| compound | symmetry | case | functional | remark | heat of solution of rhodium (references: bulk Rh and bulk Nb) [eV] |
|---|---|---|---|---|---|
| NbAl3 (niobium trialuminide) | I4/mmm, tetragonal | point defect Rh_Nb | PBEsol on r2SCAN geometries | not checked against measurements | 0.14 |